First-principles data

Crystal & Space group & System & Method & Remark & Rough share of the projected density of states at the Fermi level (on Cu) [%] & Rough share of the projected density of states at the Fermi level (on Al) [%] & Rough share of the projected density of states at the Fermi level (on W) [%] \\
\hline
CuAl2 & I4/mcm & randomly placed W atoms on Al sites, 11.9 per 100 lattice sites, or 18% of the Al sites & r²SCAN on PBEsol geometries & a cell changed shape, which a film might not allow & 34 & 17 & 49 \\